## uncharged aqueous species [CrO3(H3PO4)], tetrahedral, singlet, ligand bound by 1 phosphoryl O, protonated at phosphoryl O ×3; ligand, in any protonation state: phosphate
ωB97M-V/SMD//B3LYP-D4 with no outer waters results
Wiberg bond order from Cr to the ligand's phosphoryl O: 0.43
lowest Wiberg bond order from Cr to oxo: 1.63
highest Wiberg bond order from Cr to oxo: 1.64